| Formula | Space group | System | Theory | Calculated band gap E_g [eV] |
|---|---|---|---|---|
| Cd4Te2SSe | Cm | - | r2SCANh | 1.39 |
| InAlPSb | P2_1/m | (0 1 0)-oriented surface, 9.9 Å film | HSE06 | 0.00 |
| H2MnOCl2 | Pnma | (1 0 0)-oriented surface, 13.3 Å film | HSE06 | 4.71 |
| MgHf2Ni2 | - | (100) surface slab, about 7 Å thick (on the ordered crystal's own axes), with Ti for the outermost Hf | rev-vdW-DF2 | 0.00 |
| TaWMo | - | (100) film, about 13 Å thick, with Ti for the outermost Mo | HSEsol+SOC | 0.00 |
| Mg5Bi | - | (10-10) surface slab, about 8 Å thick ({11-20} on the underlying hexagonal axes), with Al for the outermost Mg | LDA | 0.00 |
| Ca3CuIn3Si2 | P-62m | (10-10)-oriented surface, 12.5 Å film | LDA | 0.00 |
| ZnSnSiO5 | C2/c | - | LAK | 3.50 |